crystal, symmetry, functional, ηPV (520 nm laser illumination) [%], fill factor under 520 nm laser illumination [%], Jsc/Pin (520 nm laser) [mA/W], open-circuit voltage under 520 nm laser illumination [V]
Ag2BeSiTe4, #82, "a photovoltaic cell's simulation (drift-diffusion, with HSE06's gap and AMSET on r2SCAN's bands)", 42.1, 85, 417, 1.18